crystal, space group, system, functional, remark, isotropic ¹¹⁹Sn hyperfine coupling constant A_iso [MHz], anisotropic part (A∥ − a)/2 of the ¹¹⁹Sn hyperfine interaction [MHz]
rutile SnO2, P42/mnm, "Y incorporated on the Sn sublattice (Y_Sn), charge +1, spin 1, about C2v symmetry, nucleus: Sn with 6 O at 2.04 to 2.09 Å, 3.66 Å from the atom with the most spin, mean of 4 alike", r2SCAN on HSE06 geometries, the isotropic part lacks core polarization, 17.8, -0.57